compound; space group; case; functional; result
monoclinic Cs4PtAu3; C2/m, #12; wavelength: 1064, thickness: 10; DFT-PBEsol; "chroma √(a*² + b*²) 5; solar absorptivity of a planar surface 65 %; visible light transmittance of a film 10 nm thick 69 %; width of the photon-energy range with indefinite permittivity 1.24 eV; reflectivity difference ΔR between polarisations at λ = 1064 nm 70 points"
tetragonal CaYPd4Au2; I4/mmm, #139; wavelength: 633, thickness: 10; DFT-PBEsol; "chroma √(a*² + b*²) 3; solar absorptivity of a planar surface 46 %; visible light transmittance of a film 10 nm thick 19 %; width of the photon-energy range with indefinite permittivity 0.00 eV; reflectivity difference ΔR between polarisations at λ = 633 nm 6 points"
RuIr3B; P3m1; wavelength: 633, thickness: 10; DFT (r2SCAN); "chroma √(a*² + b*²) 2; solar absorptivity of a planar surface 28 %; visible light transmittance of a film 10 nm thick 12 %; width of the photon-energy range with indefinite permittivity 0.00 eV; reflectivity difference ΔR between polarisations at λ = 633 nm 1 points"
Pd8Pt11Zn5; P4/mmm; -; DFT (r2SCAN); "chroma √(a*² + b*²) 6; colour coordinate a* 0.00; b* value 6; lowest of the three principal plasma energies 2.84 eV; solar absorptivity of a planar surface 28 %; visible light transmittance of a film 10 nm thick 23 %"
orthorhombic KGeTe; Cmcm, #63; wavelength: 633, thickness: 10; DFT-PBEsol; "chroma √(a*² + b*²) 10; solar absorptivity of a planar surface 66 %; visible light transmittance of a film 10 nm thick 69 %; width of the photon-energy range with indefinite permittivity 0.79 eV; reflectivity difference ΔR between polarisations at λ = 633 nm 28 points"
tetragonal CaCuSbAs; P4/nmm, #129; wavelength: 633, thickness: 10; DFT-PBEsol; "chroma √(a*² + b*²) 19; solar absorptivity of a planar surface 39 %; visible light transmittance of a film 10 nm thick 63 %; width of the photon-energy range with indefinite permittivity 0.49 eV; reflectivity difference ΔR between polarisations at λ = 633 nm 49 points"
cubic NbPdZn2; Fm-3m, #225; wavelength: 633, thickness: 10; DFT (r2SCAN); "chroma √(a*² + b*²) 10; solar absorptivity of a planar surface 50 %; visible light transmittance of a film 10 nm thick 23 %; width of the photon-energy range with indefinite permittivity 0.00 eV; reflectivity difference ΔR between polarisations at λ = 633 nm 0 points; average 400–700 nm optical absorption per particle volume for a small spherical nanoparticle in water 16.0 μm² per μm³"
BaPd2Al2; P4/nmm; wavelength: 633, thickness: 10; DFT-PBEsol; "chroma √(a*² + b*²) 19; solar absorptivity of a planar surface 31 %; visible light transmittance of a film 10 nm thick 39 %; width of the photon-energy range with indefinite permittivity 0.00 eV; reflectivity difference ΔR between polarisations at λ = 633 nm 13 points"
orthorhombic Cr3C2; Cmcm, #63; wavelength: 633, thickness: 10; DFT-PBEsol; "chroma √(a*² + b*²) 5; solar absorptivity of a planar surface 35 %; T_vis (10 nm film) 20 %; width of the photon-energy range with indefinite permittivity 0.00 eV"
Mg4Al4Si3; Immm; wavelength: 300, thickness: 10; DFT-PBEsol; "chroma √(a*² + b*²) 5; solar absorptivity of a planar surface 20 %; visible light transmittance of a film 10 nm thick 12 %; width of the photon-energy range with indefinite permittivity 0.00 eV; reflectivity difference ΔR between polarisations at λ = 300 nm 12 points"
Y2HgZn3; P6/mmm; wavelength: 633, thickness: 10; r²SCAN+rVV10; "chroma √(a*² + b*²) 18; solar absorptivity of a planar surface 40 %; visible light transmittance of a film 10 nm thick 42 %; width of the photon-energy range with indefinite permittivity 0.00 eV; reflectivity difference ΔR between polarisations at λ = 633 nm 6 points"
rhombohedral MgPt4Al4; R-3m, #166; wavelength: 633, thickness: 10; DFT-PBE; "chroma √(a*² + b*²) 12; solar absorptivity of a planar surface 34 %; T_vis (10 nm film) 38 %; width of the photon-energy range with indefinite permittivity 0.00 eV"
tetragonal CaSn2Bi; P4/mmm, #123; wavelength: 633, thickness: 10; DFT-PBE; "chroma √(a*² + b*²) 7; solar absorptivity of a planar surface 21 %; T_vis (10 nm film) 25 %; width of the photon-energy range with indefinite permittivity 0.00 eV"
CaRu2P2; I4/mmm; wavelength: 633, thickness: 10; DFT (r2SCAN); "chroma √(a*² + b*²) 2; solar absorptivity of a planar surface 52 %; visible light transmittance of a film 10 nm thick 29 %; width of the photon-energy range with indefinite permittivity 0.00 eV; reflectivity difference ΔR between polarisations at λ = 633 nm 14 points"
ZrCuGeP; P4/nmm; wavelength: 633, thickness: 10; DFT (r2SCAN); "chroma √(a*² + b*²) 2; solar absorptivity of a planar surface 47 %; visible light transmittance of a film 10 nm thick 23 %; width of the photon-energy range with indefinite permittivity 0.00 eV; reflectivity difference ΔR between polarisations at λ = 633 nm 3 points"
rhombohedral Pd4ZnAl3; R-3m, #166; wavelength: 633, thickness: 10; DFT-PBEsol; "chroma √(a*² + b*²) 40; solar absorptivity of a planar surface 26 %; visible light transmittance of a film 10 nm thick 67 %; width of the photon-energy range with indefinite permittivity 0.00 eV; reflectivity difference ΔR between polarisations at λ = 633 nm 2 points"